Calculated properties

Ca solute atom at the [1-10]-axis Σ3 symmetric tilt CSL boundary on the (112) plane of bcc Mo, solute concentration at the boundary of 1 atom/0.73 nm²; DFT (r2SCAN) (remark: this method missed its lab check); min E_seg vs. substitutional solute in bulk Mo (E_seg < 0: segregation favored): -0.20 eV